Computed values

compound, space group, case, functional, volume per atom [Å^3/atom]
cubic Ac2IrBi, "Fm-3m, cubic", spin-unpolarized, r²SCAN, 31
orthorhombic KNaPdAs2, "Cmcm, orthorhombic", -, r²SCAN, 25
monoclinic niobium tetraiodide (NbI4), "Cc, monoclinic", -, r2SCAN+rVV10, 36
triclinic AgPbF6, "P-1, triclinic", -, HSE, 17
monoclinic BiScSe3, "C2/m, monoclinic", -, r2SCAN+rVV10, 28
rhombohedral Li2ErBiTe4, "R-3m, rhombohedral", -, optB86b-vdW, 28
tetragonal NaLi2TaTe4, "P-42m, tetragonal", -, r2SCAN+rVV10, 40
triclinic K3TaSe6, "P1, triclinic", -, r²SCAN, 33